First-principles data

Ti3GaC [Pm-3m], neutral C vacancy, 40-atom cell, from the pure elements by PET-OMat-S (machine-learned potential) -> formation energy 2.23 eV
Ti3Nb2C5 [R-3m], V_C× center (site 2 of 3), 40-atom host supercell, chemical potentials taken from the elemental phases by r2SCAN -> formation energy 0.88 eV
Mo2NbSe4Te2, V_Te× center in a sheet, 27-atom host supercell, chemical potentials taken from the elemental phases by r2SCAN -> formation energy 1.87 eV
InZn12 [C2/m], V_Zn× center (site 3 of 3), 26-atom cell, In-rich growth conditions by r²SCAN+SOC (remark: doubtful: it includes the strain energy of another functional's geometry) -> formation energy 0.13 eV
HgZnSTe [I212121], neutral Zn vacancy, 32-atom cell, from the pure elements by LDA -> formation energy 2.33 eV
PdBaGeSi2 [I4mm], Pd_Si× center, 45-atom host supercell, chemical potentials taken from the elemental phases by PBEsol -> formation energy 0.20 eV
PdMg5 [P4/mmm], Mg_Pd× center, 24-atom cell, Pd-rich growth conditions by MACE-MPA-0 (machine-learned potential) -> formation energy 2.04 eV
TaTiB3 [Cmcm], V_B× center (site 3 of 3), 50-atom host supercell, chemical potentials taken from the elemental phases by MACE-MPA-0 (machine-learned potential) -> formation energy 2.68 eV
Mg2Rh5CoB2 [P4/mbm], neutral Co vacancy, 40-atom cell, from the pure elements by optPBE-vdW (remark: doubtful: it includes the strain energy of another functional's geometry) -> formation energy 0.66 eV
Pt3Pd3GeSi2 [P3], neutral Pt vacancy, 27-atom cell, from the pure elements by PBEsol -> formation energy 1.44 eV
Gd5Sb3 [P6_3/mcm], H_i× center, 32-atom cell, Gd-rich growth conditions by MACE-MPA-0 (machine-learned potential) -> formation energy -0.85 eV
Sn2Pb2SSe3 [R-3m], S_Se× center (next to 3 Pb and 3 Sn), 32-atom host supercell, chemical potentials taken from the elemental phases by r2SCAN (remark: doubtful: the cells may differ in a second way, such as a distortion that only some of them made, so their differences needn't come from the stated change) -> formation energy 0.01 eV
Rh8La3Sr [R3m], V_La× center (next to 4 La and 12 Rh), 36-atom host supercell, chemical potentials taken from the elemental phases by SevenNet-0 (machine-learned potential) -> formation energy 2.31 eV
GaBaP2O8 [C2/m], Ga_i× center, 36-atom host supercell, chemical potentials taken from the elemental phases by vdW-DF2 (remark: doubtful: it includes the strain energy of another functional's geometry) -> formation energy -4.08 eV
Mo3NbAs6 [Cm], V_Mo× center (next to 6 As, 3 Mo and 2 Nb), 30-atom host supercell, chemical potentials taken from the elemental phases by PBEsol -> formation energy 2.46 eV
ZnAuPdSc [F-43m], Au_Pd× center, 32-atom host supercell, chemical potentials taken from the elemental phases by MACE-MPA-0 (machine-learned potential) -> formation energy 0.34 eV